| formula | case | method | remark | desorption energy of the etching product [eV] |
|---|---|---|---|---|
| ZrF4(100) in the β phase | reaction ZrI3* + F* → Zr vacancy + ZrFI3(g) at a top Zr atom (originally bonded to 6 F), surface unit cell of 1.54 nm² | HSE06-D3(BJ)//r²SCAN+rVV10 | not checked against measurements | 2.17 |
| amorphous form of HfF4 | reaction Hf(hfac)3* + F* → Hf vacancy + HfF(hfac)3(g) at a top Hf atom (originally bonded to 6 F), surface unit cell of 1.39 nm² | rev-vdW-DF2//r²SCAN+rVV10 | not checked against measurements; a state may be metastable; crowded by its periodic images; includes a rearrangement of the surface; one site of one small amorphous model | 1.52 |
| MgF2(110) facet | reaction Mg(PMe3)* + 2 F* → Mg vacancy + MgF2(PMe3)(g) at a top Mg atom (originally bonded to 5 F), surface unit cell of 1.58 nm² | RPBE//r²SCAN+rVV10 | not checked against measurements | 3.97 |
| NiCl2 (10-14) with one NiCl2 unit added | reaction Ni(PEt3)* + 2 Cl* → NiCl2(PEt3)(g) at the added Ni atom (originally bonded to 4 Cl), surface unit cell of 1.44 nm² | RPBE//r²SCAN+rVV10 | not checked against measurements; a structure isn't fully relaxed; another spin state is close in energy | 0.02 |
| MnCl2(10-14) facet | reaction Mn(acac)* + Cl* → Mn vacancy + MnCl(acac)(g) at a top Mn atom (originally bonded to 5 Cl), surface unit cell of 1.58 nm² | ωB97M-V//r²SCAN+rVV10 | not checked against measurements | 2.76 |
| F-terminated α-Al2O3(0001) (10.2 F/nm²) | reaction Al(NMe2)2* + F* → Al vacancy + AlF(NMe2)2(g) at a top Al atom (originally bonded to 3 F and 3 O), after surface restructuring, in a cell of 1.37 nm² | rev-vdW-DF2//r²SCAN+rVV10 | not checked against measurements; the starting site has a lower form; the surface has many rebuilt forms, and lower ones may exist | 5.41 |
| fluorinated m-ZrO2(-111) with 18.0 F/nm² | reaction Zr(CH3)2* + 2 F* → Zr vacancy + ZrF2(CH3)2(g) at a top Zr atom (originally bonded to already come out onto the surface, 6.4 Å from its site, and has 6 F), after surface restructuring, in a cell of 1.33 nm² | rev-vdW-DF2//r²SCAN+rVV10 | not checked against measurements; includes a rearrangement of the surface; the surface has many rebuilt forms, and lower ones may exist; the surface is metastable, as it has a lower form | 1.57 |
| MgCl2(10-14) facet | reaction Mg(CF3COO)2* → Mg vacancy + Mg(CF3COO)2(g) at a top Mg atom (originally bonded to 5 Cl), surface unit cell of 1.56 nm² | r²SCAN+rVV10 | not checked against measurements | 3.27 |
| δ-ZnCl2 (100) slab | reaction Zn(py)* + 2 Cl* → Zn vacancy + ZnCl2(py)(g) (py = pyridine) at a top Zn atom (originally bonded to 4 Cl), surface unit cell of 1.82 nm² | r²SCAN+rVV10 | not checked against measurements | 2.25 |
| amorphous form of AlF3 | reaction AlI3* → Al vacancy + AlI3(g) at a top Al atom (originally bonded to 5 F), surface unit cell of 1.39 nm² | HSE06-D3(BJ)//r²SCAN+rVV10 | not checked against measurements; a state may be metastable; one site of one small amorphous model | 2.61 |
| CuCl2(001) facet | reaction CuBr* + Cl* → Cu vacancy + CuClBr(g) at a top Cu atom (originally bonded to 4 Cl), surface unit cell of 1.67 nm² | r²SCAN+rVV10 | not checked against measurements; a lower magnetic state may exist | 3.50 |
| ZrF4(-111) in the β phase | reaction Zr(NMe2)* + 3 F* → Zr vacancy + ZrF3(NMe2)(g) at a top Zr atom (originally bonded to 6 F), surface unit cell of 1.80 nm² | rev-vdW-DF2//r²SCAN+rVV10 | not checked against measurements | 2.34 |
| SrF2(111) facet | reaction Sr(acnac)* + F* → Sr vacancy + SrF(acnac)(g) (acnac = 4-iminopent-2-en-2-olate) at a top Sr atom (originally bonded to 7 F), surface unit cell of 1.29 nm² | r²SCAN+rVV10 | not checked against measurements | 5.83 |
| fluorinated bixbyite In2O3(111), with 3.4 F per nm² | reaction InCl* + 2 F* → In vacancy + InF2Cl(g) at a top In atom (originally bonded to 3 O and 3 F), 1.78 nm² cell | rev-vdW-DF2//r²SCAN+rVV10 | not checked against measurements | 5.28 |
| amorphous HfO2 with 6.7 F per nm² | reaction Hf(CH3)4* → Hf vacancy + Hf(CH3)4(g) at a top Hf atom (originally bonded to 5 F and 1 O), 1.19 nm² cell | RPBE//r²SCAN+rVV10 | not checked against measurements; a state may be metastable; one patch of a glass that a learned potential made; the surface is metastable, as it has a lower form | -0.37 |
| NiF2(110) facet | reaction Ni* + 2 F* → Ni vacancy + NiF2(g) at a top Ni atom (originally bonded to 5 F), surface unit cell of 1.20 nm² | ωB97M-V//r²SCAN+rVV10 | not checked against measurements | 5.61 |
| amorphous form of AlOF | reaction AlBr3* → Al vacancy + AlBr3(g) at a top Al atom (originally bonded to 4 F and 2 O), after surface restructuring, in a cell of 1.39 nm² | r²SCAN+rVV10 | not checked against measurements; a state may be metastable; one site of one small amorphous model | 4.48 |
| LaF3(0001) facet | reaction La(acac)* + 2 F* → La vacancy + LaF2(acac)(g) at a top La atom (originally bonded to 9 F), surface unit cell of 1.33 nm² | rev-vdW-DF2//r²SCAN+rVV10 | not checked against measurements | 4.91 |
| adsorbate-free Y2O3(111) (bixbyite) | reaction Y(acac)3* + 3 H* (on O) → Y vacancy holding 3 H + Y(acac)3(g) at a top Y atom (originally bonded to 5 O), surface unit cell of 1.94 nm² | HSE06-D3(BJ)//r²SCAN+rVV10 | not checked against measurements; a state may be metastable | 5.73 |
| bare wurtzite ZnO(10-10) | reaction ZnCl2(py)2* + 2 H* (on O) → Zn vacancy holding 2 H + ZnCl2(py)2(g) (py = pyridine) at a top Zn atom (originally bonded to 3 O), 1.34 nm² cell | RPBE//r²SCAN+rVV10 | not checked against measurements; a state may be metastable | 0.74 |
| ZnF2(110) facet | reaction Zn(NMe2)2* → Zn vacancy + Zn(NMe2)2(g) at a top Zn atom (originally bonded to 5 F), surface unit cell of 1.65 nm² | ωB97M-V//r²SCAN+rVV10 | not checked against measurements; a state may be metastable | 3.16 |
| clean (010) facet of β-Ga2O3 | reaction Ga(CH3COO)3* + 3 H* (on O) → Ga vacancy holding 3 H + Ga(CH3COO)3(g) at a top Ga atom (originally bonded to 3 O), surface unit cell of 1.37 nm² | rev-vdW-DF2//r²SCAN+rVV10 | not checked against measurements; a state may be metastable; the surface is metastable, as it has a lower form | 4.30 |
| CoCl2(10-14) | reaction Co(acac)* + Cl* → Co vacancy + CoCl(acac)(g) at a top Co atom (originally bonded to 5 Cl), 1.49 nm² cell | r²SCAN+rVV10 | not checked against measurements | 2.25 |
| Ru(0001) carrying one adatom | reaction Ru(hfac)3* → Ru(hfac)3(g) at the added Ru atom (originally bonded to 3 Ru), surface unit cell of 1.57 nm² | RPBE//r²SCAN+rVV10 | not checked against measurements; crowded by its periodic images; its electronic state is in doubt | -1.13 |